Compound & System & Theory & Remark & Lower-bound estimate of the decadic logarithm of the uptake-rate ratio of TiN(100) to Si$_{3}$N$_{4}$ at 150 °C & Lower-bound estimate of the decadic logarithm of the uptake-rate ratio of TiN(100) to Si$_{3}$N$_{4}$ at 250 °C & Lower-bound estimate of the decadic logarithm of the uptake-rate ratio of TiN(100) to Si$_{3}$N$_{4}$ at 350 °C & Upper limit of the base-10 logarithm of the uptake rate on TiN(100) relative to Si$_{3}$N$_{4}$ at 150 °C & Upper limit of the base-10 logarithm of the uptake rate on TiN(100) relative to Si$_{3}$N$_{4}$ at 250 °C & Upper limit of the base-10 logarithm of the uptake rate on TiN(100) relative to Si$_{3}$N$_{4}$ at 350 °C \\
\hline
clean TiN(100) vs. amorphous Si$_{3}$N$_{4}$ (4.3 NH$_{2}$/nm², 4.3 NH/nm²) & initial uptake of tricarbonyl(trimethylenemethane)ruthenium after the inhibitor benzotriazole (100 Pa; a full layer wherever it stays), at 10 Pa precursor & transition-state theory on rev-vdW-DF2//r²SCAN+rVV10 (no better than guessing on published processes) & this method missed its lab check on sticking probabilities; first steps on ideal surfaces, not a film's selectivity; one patch of a glass that a learned potential made; the limits are for a further step that takes 1 s or no time; the slab has a lower form; this approach missed its lab check on selectivity; uptake on Si3N4 may be too low; uptake on TiN(100) is rough & -42.4 & -34.7 & -29.4 & -36.4 & -27.6 & -23.5 \\